Calculated properties

* SrTiO<sub>3</sub> (perovskite), (110) film at -1% biaxial strain, space group Imm2, pseudocubic axes a ≤ b: PBEsol on r2SCAN+rVV10 geometries (remark: not checked against measurements) mean Born effective charge of O along a -3.26 e, mean Born effective charge of O along b -3.26 e, mean Born effective charge of O along c -3.28 e
* gas-phase electron-impact dissociative ionization V(NH<sub>2</sub>)<sub>2</sub> + e⁻ → NH<sub>2</sub>⁺ + V(NH<sub>2</sub>) + 2e⁻: ωB97M-V//ωB97X-D3(BJ) (remark: not checked against measurements) thermochemical threshold energy at 0 K 14.84 eV
* the reaction Hf(NH2)I2* → Hf(NH)I2* + H* on Hf/N-terminated HfN(100): RPBE//rev-vdW-DF2 (remark: this method puts whole depositions too far uphill; the program warned about an electronic state) reaction energy (each species adsorbed separately) -0.47 eV
* amorphous SiO2 with 4.1 OH per nm², surface O atom (bonded to H and Si, and to Hf of the adsorbate; donating an H bond to O; 0.8 Å below the adsorbate-free surface's top heavy atom) beside the adsorbed product of the step O-H* + HfCl4 → O-HfCl3* + HCl, coverage 0.69 per nm²: r2SCAN on r2SCAN+rVV10 geometries (remark: one small patch, and a learned potential made the glass; the surface is metastable, as it has a lower form; the product may have lower forms) Bader charge of O (ground state) -1.45 e, Bader charge of O (with the core hole, counting its charge) -0.93 e
* single interstitial Cu atom in a-Ti<sub>47</sub>N<sub>33</sub>O<sub>20</sub>, relaxed from the largest voids, mean over sites: r2SCAN (remark: a learned potential made the glass) Bader charge of Cu (at the easiest hop's saddle) 0.45 e, Bader volume of Cu (at the easiest hop's saddle) 12.2 Å³, magnetic moment of Cu (at the easiest hop's saddle) 0.0 μB, distance from Cu to its nearest atom (at the easiest hop's saddle) 1.95 Å
* amorphous phase of In-Ga-Zn-O with 1:3:2 cation stoichiometry, Ga atom (bonded to 5 O; 3.77 Å from the defect) at an O vacancy holding one H (charge -1; as H on metal; the missing O was bonded to 2 In, 1 Ga and 1 Zn; nearest metals In at 2.0 Å, In at 2.2 Å, Ga at 2.2 Å, Zn at 2.3 Å and Ga at 3.5 Å): r2SCAN (remark: not checked against measurements; a learned potential made the glass; metals trap two of the electrons, and in HSE06 such forms are almost never as stable as charge +1; without the cell's charged background, about 0.2 eV higher per unit of positive charge; with the core hole its sign may differ) initial-state Ga 1s binding-energy shift (relative to its element's mean in the defect-free film) 0.34 eV, initial-state Ga 1s binding-energy shift (relative to the same atom without the defect) 0.00 eV
* low-density a-InGaZnO<sub>4</sub> (ρ = 5.53 g/cm³), O atom (bonded to 1 In and 2 Ga at 1.81 to 2.14 Å), defect-free, quenched sample 1: r2SCAN (remark: such values missed their lab check; a learned potential made the glass) quadrupole coupling C_Q of ¹⁷O 4.49 MHz, field-gradient asymmetry η 0.43
* an O vacancy with added H near the interface of amorphous Al2O3 on amorphous In3GaZn2O8, 0.6 Å into the amorphous In3GaZn2O8 from interface 2: TASK (remark: one site in one model; shallow levels aren't counted; the passivant doesn't stay bonded at the defect) stable charge with the Fermi level at the VBM of amorphous In3GaZn2O8 3 e, stable charge with the Fermi level at the CBM of amorphous In3GaZn2O8 1 e